First-principles data

thermal ALD of Ir on Ir(111) using sequential pulses of CpIr(C2H4)2, CH₃CH₂I and H₂, doses: 10 Pa for 2 s then 100 Pa for 10 s then 100 Pa for 10 s, with 5 s purges
functional: a mean-field microkinetic model on optB88-vdW//rev-vdW-DF2 (worse than guessing on published processes)
remark: this model missed its lab check; the model has no sink for the precursor's carbon, so any that stays limits growth; no growth of Ir, with solid C favoured; that may be false, as this functional puts deposition too far uphill
net Ir deposition per ALD cycle at 300 °C: 0.00 atoms/nm²